Within PBE0-D3(BJ), the gas-phase reaction PH2(iBu) → PH3 + Me2C=CH2 is found to have a size of the imaginary frequency along the reaction coordinate at the transition state of 1341 1/cm, a length of the C-H bond being cleaved at the first-order saddle point of 1.395 angstrom, a length of the P-C bond being cleaved at the first-order saddle point of 2.438 angstrom and a forming P-H bond length in the transition state of 1.665 angstrom. Within PBE0-D3(BJ), the gas-phase reaction Ga(NEtMe) → GaH + MeN=CHMe is found to have a size of the imaginary frequency along the reaction coordinate at the transition state of 258 1/cm, a length of the C-H bond being cleaved at the first-order saddle point of 1.972 angstrom, a length of the Ga-N bond being cleaved at the first-order saddle point of 2.219 angstrom and a forming Ga-H bond length in the transition state of 1.730 angstrom. the gas-phase reaction AlHI2 → AlI + HI was studied in PBE0-D3(BJ), where its imaginary-mode wavenumber at the first-order saddle point, sign dropped equals 712 1/cm, its transition-state Al–H bond length for the bond being broken equals 1.686 angstrom, its transition-state Al–I bond length for the bond being broken equals 2.955 angstrom and its I-H bond length in the transition state (forming bond) equals 2.01 angstrom. the gas-phase reaction Ge(OtBu)4 + H2O → Ge(OH)(OtBu)3 + tBuOH was studied in PBE0-D3(BJ), where its size of the imaginary frequency along the reaction coordinate at the transition state equals 718 1/cm, its length of the O-H bond being cleaved at the first-order saddle point equals 1.280 angstrom, its length of the Ge-O bond being cleaved at the first-order saddle point equals 1.951 angstrom, its forming O-H bond length in the transition state equals 1.128 angstrom and its forming Ge-O bond length in the transition state equals 2.039 angstrom. the gas-phase reaction Ga(nPr)3 → GaH(nPr)2 + propene was studied in PBE0-D3(BJ), where its size of the imaginary frequency along the reaction coordinate at the transition state equals 704 1/cm, its length of the C-H bond being cleaved at the first-order saddle point equals 1.703 angstrom, its length of the Ga-C bond being cleaved at the first-order saddle point equals 2.155 angstrom and its forming Ga-H bond length in the transition state equals 1.673 angstrom. Within PBE0-D3(BJ), the gas-phase reaction Ta(iBu)F4 → TaHF4 + Me2C=CH2 is found to have a size of the imaginary frequency along the reaction coordinate at the transition state of 395 1/cm, a length of the C-H bond being cleaved at the first-order saddle point of 1.699 angstrom, a length of the Ta-C bond being cleaved at the first-order saddle point of 2.350 angstrom and a forming Ta-H bond length in the transition state of 1.821 angstrom. Within PBE0-D3(BJ), the gas-phase reaction MoOCl4 + SiH4 → Mo(O)HCl3 + SiH3Cl is found to have a size of the imaginary frequency along the reaction coordinate at the transition state of 185 1/cm, a length of the Si-H bond being cleaved at the first-order saddle point of 1.645 angstrom, a length of the Mo-Cl bond being cleaved at the first-order saddle point of 2.600 angstrom, a forming Mo-H bond length in the transition state of 1.812 angstrom and a forming Cl-Si bond length in the transition state of 2.457 angstrom. Within PBE0-D3(BJ), the gas-phase reaction TaBr5 + H2O → TaBr4(OH) + HBr is found to have a size of the imaginary frequency along the reaction coordinate at the transition state of 495 1/cm, a length of the O-H bond being cleaved at the first-order saddle point of 1.452 angstrom, a length of the Ta-Br bond being cleaved at the first-order saddle point of 2.992 angstrom, a forming Br-H bond length in the transition state of 1.545 angstrom and a forming Ta-O bond length in the transition state of 2.006 angstrom. the gas-phase reaction PBr3 + NH3 → PBr2(NH2) + HBr was studied in PBE0-D3(BJ), where its size of the imaginary frequency along the reaction coordinate at the transition state equals 300 1/cm, its length of the N-H bond being cleaved at the first-order saddle point equals 1.217 angstrom, its length of the P-Br bond being cleaved at the first-order saddle point equals 3.279 angstrom, its forming Br-H bond length in the transition state equals 1.753 angstrom and its forming P-N bond length in the transition state equals 1.794 angstrom. the gas-phase reaction Al(CH3CH(CH2)CH3)2(CH3) → Al(CH3CH(CH2)CH3)(CH3)2 + CH3CHCH2 was studied in PBE0-D3(BJ), where its imaginary-mode wavenumber at the first-order saddle point, sign dropped equals 447 1/cm, its C–C distance at the transition state (breaking bond) equals 2.135 angstrom, its transition-state Al–C bond length for the bond being broken equals 2.028 angstrom and its Al-C bond length in the transition state (forming bond) equals 2.15 angstrom. Within PBE0-D3(BJ), the gas-phase reaction IrBr3 + NH3 → IrBr2(NH2) + HBr (remark: a ground state's spin is unsure) is found to have a size of the imaginary frequency along the reaction coordinate at the transition state of 502 1/cm, a length of the N-H bond being cleaved at the first-order saddle point of 1.901 angstrom, a length of the Ir-Br bond being cleaved at the first-order saddle point of 2.543 angstrom, a forming Br-H bond length in the transition state of 1.479 angstrom and a forming Ir-N bond length in the transition state of 1.951 angstrom. Within PBE0-D3(BJ), the gas-phase reaction Ta(NtBu)(NMe2)3 + NH3 → Ta(NtBu)(NH2)(NMe2)2 + HNMe2 is found to have a size of the imaginary frequency along the reaction coordinate at the transition state of 1242 1/cm, a length of the N-H bond being cleaved at the first-order saddle point of 1.273 angstrom, a length of the Ta-N bond being cleaved at the first-order saddle point of 2.240 angstrom, a forming N-H bond length in the transition state of 1.305 angstrom and a forming Ta-N bond length in the transition state of 2.264 angstrom. the gas-phase reaction TeH(OEt) → TeH(OH) + C2H4 was studied in PBE0-D3(BJ), where its size of the imaginary frequency along the reaction coordinate at the transition state equals 1244 1/cm, its length of the C-H bond being cleaved at the first-order saddle point equals 1.606 angstrom, its length of the O-C bond being cleaved at the first-order saddle point equals 1.633 angstrom and its forming O-H bond length in the transition state equals 1.114 angstrom. Within PBE0-D3(BJ), the gas-phase reaction SiF3CH3 → CH3F + SiF2 is found to have an imaginary-mode wavenumber at the first-order saddle point, sign dropped of 596 1/cm, a transition-state Si–C bond length for the bond being broken of 2.542 angstrom, a transition-state Si–F bond length for the bond being broken of 1.765 angstrom and a C-F bond length in the transition state (forming bond) of 1.825 angstrom. Within ωB97M-V, the gas-phase reaction Mo(NMe2)6 → MoH(NMe2)5 + MeN=CH2 is found to have a size of the imaginary frequency along the reaction coordinate at the transition state of 312 1/cm, a length of the C-H bond being cleaved at the first-order saddle point of 1.618 angstrom, a length of the Mo-N bond being cleaved at the first-order saddle point of 2.695 angstrom and a forming Mo-H bond length in the transition state of 1.675 angstrom. the gas-phase reaction TiCp(OMe)3 + NH3 → Ti(NH2)(OMe)3 + CpH was studied in PBE0-D3(BJ), where its size of the imaginary frequency along the reaction coordinate at the transition state equals 1132 1/cm, its length of the N-H bond being cleaved at the first-order saddle point equals 1.386 angstrom, its length of the Ti-C bond being cleaved at the first-order saddle point equals 3.880 angstrom, its forming C-H bond length in the transition state equals 1.355 angstrom and its forming Ti-N bond length in the transition state equals 2.012 angstrom. the gas-phase reaction Ir(C5Me5)(CO)2 + H2 → IrH(CO)2 + C5Me5H was studied in PBE0-D3(BJ), where its size of the imaginary frequency along the reaction coordinate at the transition state equals 1021 1/cm, its H-H distance of the breaking bond at the TS equals 1.124 angstrom, its length of the Ir-C bond being cleaved at the first-order saddle point equals 2.822 angstrom, its forming C-H bond length in the transition state equals 1.522 angstrom and its forming Ir-H bond length in the transition state equals 1.683 angstrom. Within PBE0-D3(BJ), the gas-phase reaction ZrCp(NMe2)3 → ZrCpH(NMe2)2 + MeN=CH2 is found to have a size of the imaginary frequency along the reaction coordinate at the transition state of 138 1/cm, a length of the C-H bond being cleaved at the first-order saddle point of 2.201 angstrom, a length of the Zr-N bond being cleaved at the first-order saddle point of 2.713 angstrom and a forming Zr-H bond length in the transition state of 1.941 angstrom. Within PBE0-D3(BJ), the gas-phase reaction Ti(NEtMe)4 + NH3 → Ti(NH2)(NEtMe)3 + HNEtMe is found to have a size of the imaginary frequency along the reaction coordinate at the transition state of 1191 1/cm, a length of the N-H bond being cleaved at the first-order saddle point of 1.272 angstrom, a length of the Ti-N bond being cleaved at the first-order saddle point of 2.214 angstrom, a forming N-H bond length in the transition state of 1.293 angstrom and a forming Ti-N bond length in the transition state of 2.252 angstrom. Within PBE0-D3(BJ), the gas-phase reaction Ga(iPr)Cl2 → GaHCl2 + propene is found to have a size of the imaginary frequency along the reaction coordinate at the transition state of 866 1/cm, a length of the C-H bond being cleaved at the first-order saddle point of 1.672 angstrom, a length of the Ga-C bond being cleaved at the first-order saddle point of 2.084 angstrom and a forming Ga-H bond length in the transition state of 1.667 angstrom. the gas-phase reaction Cu(NEt2) → Cu(NHEt) + C2H4 was studied in PBE0-D3(BJ), where its size of the imaginary frequency along the reaction coordinate at the transition state equals 1903 1/cm, its length of the C-H bond being cleaved at the first-order saddle point equals 1.544 angstrom, its length of the N-C bond being cleaved at the first-order saddle point equals 1.528 angstrom and its forming N-H bond length in the transition state equals 1.226 angstrom. Within PBE0-D3(BJ), the gas-phase reaction ZnCl(NHMe) → ZnHCl + HN=CH2 is found to have a size of the imaginary frequency along the reaction coordinate at the transition state of 692 1/cm, a length of the C-H bond being cleaved at the first-order saddle point of 1.673 angstrom, a length of the Zn-N bond being cleaved at the first-order saddle point of 2.018 angstrom and a forming Zn-H bond length in the transition state of 1.666 angstrom. Within PBE0-D3(BJ), the gas-phase reaction SnMe3(NEt2) → SnMe3(NHEt) + C2H4 is found to have a size of the imaginary frequency along the reaction coordinate at the transition state of 1084 1/cm, a length of the C-H bond being cleaved at the first-order saddle point of 1.679 angstrom, a length of the N-C bond being cleaved at the first-order saddle point of 1.546 angstrom and a forming N-H bond length in the transition state of 1.157 angstrom. the gas-phase reaction AlH3 → AlH + H2 was studied in PBE0-D3(BJ), where its size of the imaginary frequency along the reaction coordinate at the transition state equals 1209 1/cm, its shortest Al-H distance in the transition state (breaking bond) equals 1.582 Å, its longest Al-H distance in the transition state (breaking bond) equals 1.779 Å and its H···H separation in the TS geometry for the nascent bond equals 1.461 angstrom. the gas-phase reaction Zn(OMe)2 + H2S → Zn(OMe)(SH) + MeOH was studied in PBE0-D3(BJ), where its size of the imaginary frequency along the reaction coordinate at the transition state equals 436 1/cm, its length of the S-H bond being cleaved at the first-order saddle point equals 1.488 angstrom, its length of the Zn-O bond being cleaved at the first-order saddle point equals 1.862 angstrom, its forming O-H bond length in the transition state equals 1.428 angstrom and its forming Zn-S bond length in the transition state equals 2.492 angstrom. the gas-phase reaction Ta(NtBu)H(NMe2)2 → Ta(NtBu)(NMe2) + HNMe2 was studied in PBE0-D3(BJ), where its size of the imaginary frequency along the reaction coordinate at the transition state equals 1017 1/cm, its length of the Ta-H bond being cleaved at the first-order saddle point equals 1.955 angstrom, its length of the Ta-N bond being cleaved at the first-order saddle point equals 2.089 angstrom and its forming N-H bond length in the transition state equals 1.253 angstrom. Within PBE0-D3(BJ), the gas-phase reaction Ge(vinyl)4 → GeH(vinyl)3 + C2H2 is found to have a size of the imaginary frequency along the reaction coordinate at the transition state of 362 1/cm, a length of the C-H bond being cleaved at the first-order saddle point of 1.239 angstrom, a length of the Ge-C bond being cleaved at the first-order saddle point of 3.120 angstrom and a forming Ge-H bond length in the transition state of 1.765 angstrom. Within PBE0-D3(BJ), the gas-phase reaction SnF4 + H2O → SnF3(OH) + HF is found to have a size of the imaginary frequency along the reaction coordinate at the transition state of 610 1/cm, a length of the O-H bond being cleaved at the first-order saddle point of 1.247 angstrom, a length of the Sn-F bond being cleaved at the first-order saddle point of 2.167 angstrom, a forming F-H bond length in the transition state of 1.119 angstrom and a forming Sn-O bond length in the transition state of 2.038 angstrom. Within PBE0-D3(BJ), the gas-phase reaction Zn(NEt2)2 + H2S → Zn(NEt2)(SH) + HNEt2 is found to have a size of the imaginary frequency along the reaction coordinate at the transition state of 126 1/cm, a length of the S-H bond being cleaved at the first-order saddle point of 1.434 angstrom, a length of the Zn-N bond being cleaved at the first-order saddle point of 1.880 angstrom, a forming N-H bond length in the transition state of 1.726 angstrom and a forming Zn-S bond length in the transition state of 2.840 angstrom. Within PBE0-D3(BJ), the gas-phase reaction MoOCl4 + H2O → MoOCl3(OH) + HCl is found to have a size of the imaginary frequency along the reaction coordinate at the transition state of 665 1/cm, a length of the O-H bond being cleaved at the first-order saddle point of 1.290 angstrom, a length of the Mo-Cl bond being cleaved at the first-order saddle point of 2.889 angstrom, a forming Cl-H bond length in the transition state of 1.486 angstrom and a forming Mo-O bond length in the transition state of 2.052 angstrom. Within PBE0-D3(BJ), the gas-phase reaction TaCl4(NEtMe) → TaCl4(NHMe) + C2H4 is found to have a size of the imaginary frequency along the reaction coordinate at the transition state of 844 1/cm, a length of the C-H bond being cleaved at the first-order saddle point of 1.235 angstrom, a length of the N-C bond being cleaved at the first-order saddle point of 2.478 angstrom and a forming N-H bond length in the transition state of 1.850 angstrom. the gas-phase reaction GaI3 + H2S → GaI2(SH) + HI was studied in PBE0-D3(BJ), where its size of the imaginary frequency along the reaction coordinate at the transition state equals 180 1/cm, its length of the S-H bond being cleaved at the first-order saddle point equals 1.975 angstrom, its length of the Ga-I bond being cleaved at the first-order saddle point equals 2.945 angstrom, its forming I-H bond length in the transition state equals 1.731 angstrom and its forming Ga-S bond length in the transition state equals 2.275 angstrom.